First-principles data

| compound | symmetry | case | method | remark | net magnetic moment [μB per atom] |
|---|---|---|---|---|---|
| CoRh2Pt | I-4m2 | on the lattice of RuRh2Pt | HSEsol | - | 0.9 |
| Gd2Co5IrPt4 | Immm | - | HISS | doubtful: the cell isn't fully relaxed | 2.2 |
| CoPt3O6 | Cmmm | at 8 GPa | AM05+U+SOC | not the ground state | 0.3 |
| Ti2CrN | R-3m | - | r2SCAN-L | - | 0.4 |
| BaSrLaRuO6 | R3 | - | SCAN0 | not the ground state | 0.3 |
| Cr3Cu2 | I4/mmm | at 4 GPa | MS-PBEl | doubtful | 0.6 |
| NbTi3CN3 | P3m1 | - | DFT (PBEsol) | doubtful: two programs disagree under PBEsol | 0.1 |
| ZrTiF6 | Fm-3m | - | vdW-DF-C09 | not the ground state | 0.2 |
| ScNiF6 | R-3 | at 6 GPa | DFT (PBEsol) | - | 0.1 |
| cesium hexafluoroosmate(V) | R-3 | -1.5% uniaxial strain along [1-100] | vdW-DF-cx | - | 0.4 |
| L10 PtMn | - | -0.8% uniaxial strain along [001] | LDA (VWN) | - | 0.0 |
| Ni3AgN | Pm-3m | +1.5% biaxial strain in the (001) plane | HSE06 hybrid DFT | - | 0.3 |